crystal, symmetry, method, calculated smallest direct gap including spin–orbit coupling (SOC) [eV]
Ac2 Na1 Te4 Tl1, "P2/m, no. 10", r2SCAN+rVV10, 1.81
Br6 H16 Hg1 N4, "P4/mnc, no. 128", r2SCAN+rVV10, 2.60
C21H14INO2S, "P-1, no. 2", r2SCAN+rVV10, 1.93
F2 O1 Pt1, "Pca2_1, no. 29", r2SCAN+rVV10, 1.02
Ba2HfZrN4, P4mm, r²SCAN, 1.50
Ca1 O6 Pt1 Te1, "P312, no. 149", r²SCAN, 2.76
Np1 O6 Rb1 Sr2, "P2_1/c, no. 14", r²SCAN, 1.11
RbGa3I4, Cmmm, r2SCAN+rVV10, 2.00